Calculated properties

## gas-phase dissociative electron attachment e⁻ + AlMe3(AsH3) → AlMe3⁻ + AsH3
r2SCAN-D4//ωB97X-D3(BJ) results
remark: not checked against measurements
0 K thermochemical threshold energy: 0.28 eV

## the gas-phase ion-pair formation e⁻ + MoSF2 → MoSF⁺ + F⁻ + e⁻
CCSD(T)//ωB97X-D3(BJ) results
remark: not checked against measurements; some of this molecule's thresholds have a large triples correction; spin-contaminated
0 K thermochemical threshold energy: 10.41 eV

## the gas-phase reaction Sn(tBu)4 → SnH(tBu)3 + Me2C=CH2
PBE0-D3(BJ) results
magnitude of the imaginary vibrational frequency at the first-order saddle point: 1112 cm-1
C-H distance of the breaking bond at the TS: 1.607 angstrom
Sn-C distance of the breaking bond at the TS: 2.715 angstrom
Sn-H distance of the forming bond at the TS: 1.903 angstrom

## Ru (P63/mmc), basal ⟨a⟩ edge dislocation, Burgers vector 1/3⟨11-20⟩, line along ⟨1-100⟩, glide plane (0001), dipole array with cores 23 Å apart
PBEsol results
remark: not checked against measurements
E_core + E_el per unit length of dislocation: 2.153 eV/Å
pre-logarithmic factor of the dislocation elastic energy: 1.017 eV/Å
dislocation formation volume per unit length: 3.0 Å³/Å

## monoclinic hafnium oxide, Si_Hf-V_O complex, charge -1, spin 1/2, on the O site with 3 Hf at a mean 2.08 Å, about C1 symmetry, nucleus: Si with 2 O at 1.70 to 1.74 Å and 1 Hf at 2.75 Å, part of the defect and with the most spin
DD-PBE0 on HSE06 geometries results
remark: the isotropic part lacks core polarization
isotropic part of the ²⁹Si hyperfine tensor: -787 MHz
²⁹Si anisotropic HFCC A_aniso (A∥ = A_iso + 2A_aniso): -63.2 MHz

## gas-phase reaction GeH3(NH2) → GeH3 + NH2
ωB97M(2)//PBE0-D3(BJ) results
remark: not checked against measurements
BDE at 298 K: 355.6 kJ mol⁻¹

## gas-phase dissociative electron attachment e⁻ + Ge(OH)(OtBu) → Ge(OtBu)⁻ + OH
ωB97M-V//ωB97X-D3(BJ) results
remark: not checked against measurements
0 K thermochemical threshold energy: 3.90 eV

## amorphous phase of In-Ga-Zn-O with 1:2:1 cation stoichiometry, In atom (neighbours O at 2.09, 2.11, 2.15, 2.17 and 2.34 Å; nearest metal Ga at 3.04 Å; 4.83 Å from the defect) at an O vacancy holding two H (charge +1; as H2; the missing O was bonded to 1 In, 1 Ga and 1 Zn; nearest metals Ga at 2.0 Å, Zn at 2.0 Å, In at 2.9 Å, Ga at 3.1 Å and Ga at 3.2 Å)
HSE06 on r2SCAN geometries results
remark: a learned potential made the glass; this form is never the stable one in HSE06
N_s↑ − N_s↓ in the atom's PAW sphere: 0.004 electrons
p spin population ρ_p inside the atom's PAW sphere: 0.000 electrons
d-projected spin population within the atomic PAW sphere: 0.000 electrons

## the aqueous oxidation of the Ge-Si bond of GeH-Si at a corner of a ten-atom cage cut from silicon and capped with H, as on a (111) face, with Si elsewhere (a cluster model of SiGe) by peracetic acid, 3 further explicit waters, etchant at 1 mol/L, multistep oxidation
PBE0-D3(BJ)/SMD//B3LYP-D4 results
remark: this method missed its lab check; the change with temperature is unreliable; ωB97M-V's barriers for Ge and SiGe are far above those from measured etch rates
log10 of the Eyring rate constant per bond (s⁻¹) at 80 °C and 1 M etchant: -3.5

## CF₃COOH on an amorphous SiO₂ film surface with [OH] = 4.1 nm⁻², adsorbed as the whole molecule, 0.69 per square nanometre
RPBE-D3//r2SCAN+rVV10 results
remark: the same calculation in r2SCAN+rVV10 missed its lab check; one small patch, and a learned potential made the glass; the surface is metastable, as it has a lower form
E_ads (negative for stable adsorption): -0.77 eV

## W (110), bare, reaction HfCp(NMe2)3 → C11H22HfN3* + H* (by C-H scission; HfCp(NMe2)3 = (cyclopentadienyl)tris(dimethylamido)hafnium) at a full inhibitor layer of aniline (bound by aniline → C6H6N* + ½ H2; 2.0 per nm²), 1.48 nm² surface unit cell, gas-phase pressure of 10 Pa
transition-state theory on optB88-vdW//r2SCAN+rVV10 results
remark: not checked against measurements; assumes that the H is carried off; its electronic state is in doubt; with estimated vibrations
base-10 logarithm of the per-site net rate in s⁻¹ at 150 °C, assuming no competing reactions: -0.6
base-10 logarithm of the per-site net rate in s⁻¹ at 250 °C, assuming no competing reactions: -1.8
base-10 logarithm of the per-site net rate in s⁻¹ at 350 °C, assuming no competing reactions: -2.7

## gas-phase reaction [CaI2]2 → 2 CaI2
ωB97M(2)//PBE0-D3(BJ) results
remark: not checked against measurements
heat of dissociation at 298 K: 194.8 kJ mol⁻¹

## isolated Ru_ad on Ir(111) with a 1/4 ML S adlayer
r2SCAN+rVV10 results
remark: this method missed its lab check on metal adatoms; functionals disagree on its spin; the added element's arrangement is assumed
E_ads (vs. isolated atom, negative = bound): -4.660 eV

## layered hexagonal Al₀.₆₇Sc₀.₃₃N alloyed with Ga (8.33% of the cation sublattice), flat layers imposed, film constrained in plane to the (0001) net of the wurtzite phase, equibiaxial strain -3%, alloy modeled by one Al₂₈Sc₁₆Ga₄N₄₈ SQS
PBEsol results
remark: the same calculation in HSE06 missed its lab check
computed electronic band gap (counting any defect levels): 1.58 eV

## (NH₂ + H)/AlN(101̄0) at full coverage (one NH₂ atop each surface Al, one H atop each surface N), cell's unreacted N-H bonds (11, held in place) around the step N-H* + Hf(NEtMe)4 → N-Hf(NEtMe)3* + HNEtMe, simulation cell of 0.9 nm²
PBEsol Born charges results
remark: not checked against measurements; rough, from few k-points
total IR intensity of their stretching modes before the reaction step (electric field normal to the surface): 116 km/mol

## the fourth transition state in the aqueous cleavage of the Ge-Ge bond of GeH2(OH)-GeH3 (a cluster model of germanium) by F⁻, 3 further explicit waters, etchant at 1 mol/L, associative path; at this point: H transfer
ωB97M-V/SMD//B3LYP-D4 results
charge of the central Ge in Knizia's intrinsic atomic orbital scheme: 1.19 e
q_IAO(leaving Ge): -0.10 e

## gas-phase reaction As(OiPr)3 + H2O → As(OH)(OiPr)2 + iPrOH
PBE0-D3(BJ) results
magnitude of the imaginary vibrational frequency at the first-order saddle point: 322 cm-1
O-H distance of the breaking bond at the TS: 1.421 angstrom
As-O distance of the breaking bond at the TS: 2.056 angstrom
O-H distance of the forming bond at the TS: 1.058 angstrom
As-O distance of the forming bond at the TS: 2.058 angstrom

## third intermediate in the aqueous cleavage of the Si-O bond of SiF3-OAs(OH)2 (a cluster model of arsenic-doped oxide) by HF2⁻, 3 further explicit waters, etchant at 1 mol/L, associative path; at this point: adduct
ωB97M-V/SMD//B3LYP-D4 results
WBI of the Si–O bond to the leaving group: 0.74
charge of the central Si in Knizia's intrinsic atomic orbital scheme: 2.02 e
q_IAO(leaving O): -0.98 e

## gaseous TiOCl, name: chlorooxotitanium
r2SCAN-D4//ωB97X-D3(BJ) results
remark: not checked against measurements
vertical ionization energy: 8.41 eV
adiabatic ionization energy (AIE): 7.83 eV
vertical first electron affinity: 1.50 eV
EA (adiabatic): 1.63 eV

## diamond cubic Si (Fd-3m), Se on Si's site next to interstitial N, charge +1, Cs symmetry, local vibrational mode: the 2nd highest of 3
RPBE at r2SCAN's lattice results
harmonic vibrational frequency (64-site supercell, single k-point): 669 cm-1

## gas-phase reaction MoCl4 → MoCl3 + Cl
a collision-limit estimate on r2SCAN-D4//PBE0-D3(BJ) with Lindemann falloff results
remark: not checked against measurements
log10 of the upper limit to the rate constant in s⁻¹ at 300 °C in 100 Pa of N₂: -16.1

## gaseous Ir(OAc), name: (acetato)iridium
ωB97M-V//ωB97X-D3(BJ) results
remark: the singlet is spin-contaminated, so the true gap may differ much; a ground state's spin is unsure
relative electronic energy of the singlet (triplet = 0): 0.08 eV

## bare TiN(100), tricarbonyl(trimethylenemethane)ruthenium adsorbed on a full inhibitor layer of pivalic acid (bound by tBuCOOH → C5H9O2* + ½ H2; 3.9 per nm²), 1.78 nm² cell
r2SCAN+rVV10 results
remark: not checked against measurements; its electronic state is in doubt; the reference layer relaxed to a lower form
adsorption energy for molecular (undissociated) adsorption, negative if favourable: -0.38 eV

## (V, N) co-doped rutile TiO₂ with 2 V replacing Ti and 2 N replacing O in 8 formula units, lowest-energy config. found, stress = 0, SG P1, ideal rutile axes, a ≤ b
PBEsol results
remark: the same calculation in PBEsol on the r2SCAN+rVV10 structure missed its lab check
optical dielectric constant ε_opt (E ∥ a): 8.01
high-frequency relative permittivity ε_∞ in the b direction: 7.87
ε^∞_cc: 8.91

## substitutional S on the Si site at the coherent C54 TiSi₂(001)/O-terminated α-quartz SiO₂(0001) interface, substituting for Si 1.5 Å from the interface plane, one solute atom per 0.59 nm², matched at 1:1 surface cells, rotated by 0.1°, SiO2 strained by -2.9% and -3.4%, with a the shortest axis and c the longest
r2SCAN results
remark: not checked against measurements; an idealized interface, with no sites tried inside the SiO2
ΔE_seg from a substitutional site in bulk TiSi₂ (negative = attractive): -0.68 eV

## gas-phase dissociative electron attachment e⁻ + SiCl3(OPh) → SiCl2(OPh) + Cl⁻
B2GP-PLYP-D3(BJ)//ωB97X-D3(BJ) results
remark: not checked against measurements
0 K thermochemical threshold energy: 1.24 eV

## cubic Ta (tantalum) (No. 229), free-standing (110) nanofilm (thickness 2.34 nm), 10-layer slab
RPBE on rescaled r2SCAN geometries results
remark: not checked against measurements
energy per atom relative to the bulk crystal at 0 K: 0.219 eV atom⁻¹
excess energy per unit nominal surface area at 0 K: 2.22 J/m2

## S occupying Ru sites at the coincidence-lattice interface of RuAl(110) against Ti-terminated TiN(111), 1 solute per 1.64 nm², 13:21 surface unit cell match, twist angle 11.3°, TiN strain 1.7% and -1.2%
r2SCAN results
remark: this method missed its lab check; an idealized interface, with no sites tried inside the TiN; the conductor would break within itself first
Rice-Wang change in cleavage work per impurity atom (negative when embrittling), impurity left on the TiN side of the cleaved interface: -3.40 eV
shift in the work of separation per unit interface area due to segregation, for cleavage leaving the solute on TiN: -0.33 J/m2

## CHNH₂* → NH₂* + CH* on the Si-terminated TiSi(210) surface (b < c < a)
r2SCAN+rVV10//rev-vdW-DF2 results
remark: not checked against measurements
ΔE_rxn (species adsorbed separately): -0.19 eV

## A15 Ta₃Sb, crystal structure from r2SCAN
HSE06 + Boltzmann transport with a constant mean free path results
remark: the same calculation in r2SCAN missed its lab check
normal Hall coefficient at 295 K (low field, negative for n-type conduction): 6.61 ×10⁻¹⁰ m³/C

## Cu (111), bare, reaction SiH2(NEt2)2 → SiH(NEt2)2* + H* (SiH2(NEt2)2 = bis(diethylamino)silane), supercell area of 1.48 nm²
rev-vdW-DF2//r2SCAN+rVV10 results
remark: r2SCAN+rVV10 missed its lab check on barriers
activation energy E_a referenced to the adsorbed state: 0.09 eV
TS energy relative to separated reactants: -1.10 eV

## H⁻ production by DEA to gas-phase TiHCl₃ with TiCl₃ as the neutral fragment
r2SCAN-D4//ωB97X-D3(BJ) results
remark: not checked against measurements
0 K thermochemical threshold energy: 1.59 eV